Simulation summary

Crystal & Space group & Case & Theory & Remark & Result \\
\hline
CoO$_{2}$Pt & R$\bar{3}$m & N$_{O}$, 7.14% N doping & GGA-PBEsol & doubtful & N(E) within ~0.4 eV of E$_{F}$ 0.327 states/eV per atom \\
ZrTi3Te4P2 & - & neutral Ti vacancy (site 3 of 3) in a sheet, 20-atom cell & GGA-PBE & doubtful & electron work function 4.8 eV \\
BiSbTe$_{3}$ & P2$_{1}$/m & 2D sheet, N = 2 layers & HSE06@PBE & - & computed energy gap 0.9 eV \\
body-centered cubic wolfram & - & Ti$_{W}$, 1 out of 32 & r²SCAN & - & substitution energy E$_{sub}$ -0.8 eV \\
Li$_{2}$CuO$_{2}$ (dilithium cuprate) & Immm & V$_{O}^{×}$, 25 atoms per supercell, pure elements as reference & GGA-PBE & - & E$_{form}$ 2.6 eV \\
ordered AlSb$_{0.5}$As$_{0.5}$ & P$\bar{4}$m2 & V$_{As}^{×}$, supercell of 32 atoms & GGA-PBE & doubtful & net spin magnetization integrated over the cell 0.410 Bohr magnetons; largest atomic spin magnetic moment 0.015 Bohr magnetons \\
InGa2Al2Sb5 & Cm & neutral In-on-Al antisite (site 1 of 2), 30-atom cell & PBEsol+D3(BJ) & - & computed energy gap between occupied and unoccupied states 0.000 eV \\
BP (boron monophosphide) & P6$_{3}$/mmc & 2D sheet, 1-layer slab & r²SCAN & - & electron affinity 4.2 eV \\
CoFe$_{4}$NiPt$_{2}$ & Amm2 & - & PET-OMat-S (machine-learned potential) & - & arithmetic mean of the Voigt and Reuss shear moduli 112.4 GPa; aggregate Young's modulus Y (VRH) 299.4 GPa \\
rutile VO2 & P42/mnm & (100) surface, 11.5 Å film & GGA-PBE & - & E$_{surf}$ 0.5 J/m² \\
ordered InP$_{0.8}$As$_{0.2}$(11$\bar{2}$0) surface & R3m & 4.2 Å thick layer & GGA-PBE & - & average nearest-neighbor distance ⟨d$_{NN}$⟩ 2.525 angstrom; distance between the top and bottom atomic planes of the slab 2.897 angstrom; minimum atomic pair distance r$_{min}$ 2.509 angstrom \\
As$_{2}$BaPd$_{2}$ & P4/mmm & As$_{Pd}^{×}$, 30 atoms per supercell, pure elements as reference & r²SCAN & - & E$_{form}$ 1.5 eV \\
AlGa$_{2}$InSb$_{4}$ & Pmm2 & Ge$_{Sb}$ (next to 2 Ga and 2 In), 6.25% Ge doping & r²SCAN & - & a-axis lattice constant 4.397 angstrom; lattice constant b 4.371 angstrom; c lattice constant 12.52 angstrom; avg. dopant–NN distance (4 neighbors) 2.556 angstrom; lattice volume change on a per-atom basis -1.387 % \\
Ag$_{2}$Ga$_{2}$SrZr(100) surface & Imm2 & 4.3 Å thick layer & GGA-PBE & - & N(E) within ~0.2 eV of E$_{F}$ 0.968 states/eV per atom \\
NiSb2 & Pnnm & (010) surface, 6.3 Å film & LDA & - & N(E) within ~0.2 eV of E$_{F}$ 0.918 states/eV per atom \\
Au2InGa2 & P63/mmc & (0001) surface, 12.8 Å film & r²SCAN & - & E$_{surf}$ 0.8 J/m² \\
Heusler Co$_{2}$GaMn(110) surface & Fm$\bar{3}$m & 4.0 Å thick layer & GGA-PBEsol & - & total magnetic moment per atom 1.3 μ_B/atom \\
BaSrF4 & R-3m & - & PET-MAD-S 1.6 (machine-learned potential) & - & minimum optical phonon frequency ω$_{min}$ at the Γ point (imaginary modes negative) 81.22 cm⁻¹ \\
InO$_{3}$Sc & R3c & - & LDA & - & polycrystalline transverse sound velocity 3.534 km/s; Debye temperature derived from elastic moduli 516.4 K \\
WC-type NbN & P-6m2 & (11-20) surface, 4.4 Å film & GGA-PBE & - & average nearest-neighbor distance ⟨d$_{NN}$⟩ 2.113 angstrom; distance between the top and bottom atomic planes of the slab 2.775 angstrom; minimum atomic pair distance r$_{min}$ 2.068 angstrom \\
NTaTi(100) surface & Cmmm & 7.0 Å thick layer & GGA-PBEsol & - & computed energy gap 0.0 eV \\
Nb2Cr2CN & P4mm & - & WC & - & N(E) within ~0.2 eV of E$_{F}$ 0.417 states/eV per atom \\
IrRu(11$\bar{2}$0) surface & R$\bar{3}$m & 5.4 Å thick layer & GGA-PBE & - & average nearest-neighbor distance ⟨d$_{NN}$⟩ 2.557 angstrom; distance between the top and bottom atomic planes of the slab 3.718 angstrom; minimum atomic pair distance r$_{min}$ 2.549 angstrom \\
NbS$_{4}$Sn & C2/m & - & PET-OMAD-S (machine-learned potential) & doubtful: it includes the strain energy of another functional's geometry & E$_{form}$ -0.7 eV/atom \\